First-principles data

Ru (space group P63/mmc), randomly placed Rh atoms on Ru sites, 25.0 per 100 lattice sites by GGA-PBEsol → density 12.7 g/cm3, volumetric strain with respect to the ideal crystal with an equal number of sites (error bar of at least 0.5 percentage points) 0.3 %